Computed values

Task: estimate the r²SCAN+rVV10 result for a bilayer of GaSe-type Ga2SSe (Se-Ga-Ga-S from the bottom) on PtSe2 with its upper layer shifted 5/6 of the cell's long diagonal from AbC CbbC stacking (sites lettered from the bottom, anions in capitals, strained to a common lattice, AbC AccA is at 1/3) (remark: not checked against measurements).
Answer: energy relative to AbC AccA stacking 45.14 meV per unit cell, interlayer spacing between the facing atomic planes 3.603 Å and electrostatic potential step (vacuum above minus below) -127.2 mV

Task: estimate the r²SCAN+rVV10 result for a bilayer of GaSe-type GaInSe2 (Se-Ga-In-Se from the bottom) on SnSe2 with its upper layer shifted 1/6 of the cell's long diagonal from AbC CbbC stacking (sites lettered from the bottom, anions in capitals, strained to a common lattice, AbC AccA is at 1/3) (remark: not checked against measurements).
Answer: energy relative to AbC AccA stacking 49.63 meV per unit cell, interlayer spacing between the facing atomic planes 3.602 Å and electrostatic potential step (vacuum above minus below) -219.4 mV

Q: What does r²SCAN+rVV10 give for a bilayer of GaSe-type Ga2SeTe (Se-Ga-Ga-Te from the bottom) on ZrSe2 with its upper layer shifted 5/12 of the cell's long diagonal from AbC CbbC stacking (sites lettered from the bottom, anions in capitals, strained to a common lattice, AbC AccA is at 1/3) (remark: not checked against measurements)?
A: The energy relative to AbC AccA stacking is 10.18 meV per unit cell, the interlayer spacing between the facing atomic planes is 3.245 Å and the electrostatic potential step (vacuum above minus below) is 391.7 mV.

Q: What does r²SCAN+rVV10 give for a bilayer of GaSe-type GaInS2 (S-In-Ga-S from the bottom) on ZrS2 with its upper layer shifted 7/12 of the cell's long diagonal from AbC CbbC stacking (sites lettered from the bottom, anions in capitals, strained to a common lattice, AbC AccA is at 1/3) (remark: not checked against measurements)?
A: The energy relative to AbC AccA stacking is 17.59 meV per unit cell, the interlayer spacing between the facing atomic planes is 3.156 Å and the electrostatic potential step (vacuum above minus below) is 411.5 mV.